Formula & System & Functional & Remark & non-dissociative adsorption energy (negative if bound) [eV] \\
\hline
clean TiN(100) surface & iodoethane adsorbed, cell footprint 1.16 nm² & rev-vdW-DF2//r2SCAN+rVV10 & not checked against measurements & -0.60 \\